Simulation summary

CuFe4Hf (F-43m) was studied in r2SCAN meta-GGA, where its elastic shear modulus equals 79.6 GPa, its E equals 203 GPa, its Poisson's coefficient ν equals 0.28, its density ρ equals 9.61 g/cc, its bulk modulus under hydrostatic loading equals 153 GPa and its universal anisotropy index A^U equals 0.33.

CaLiRbI4 (P2_1/m) was studied in r²SCAN+rVV10, where its average Bader volume per Rb atom equals 31.0 Å^3, its average Bader volume per Li atom equals 3.8 Å^3, its average Bader volume per Ca atom equals 15.7 Å^3 and its average Bader volume per I atom equals 54.4 Å^3.

Within r2SCAN meta-GGA, AlPtLa (Pnma) is found to have a real part ε1 of the complex permittivity for 633 nm light of -0.83 and an imaginary part of the relative permittivity at 633 nm of 16.

PdP3O9 (Cc) was studied in HSE06 hybrid DFT, where its maximum absolute site-projected moment within Pd spheres equals 0.62 Bohr magnetons.